| formula | space group | functional | remark | result |
|---|---|---|---|---|
| Zn₂Pd₂Ca | I4/mmm, tetragonal | r²SCAN+SOC | - | volume 18.7 Å³ per atom |
| NbMo2Ir | Ama2 | vdW-DF3-opt2 | doubtful: it includes the strain energy of another functional's geometry | energy of formation -0.21 eV per atom |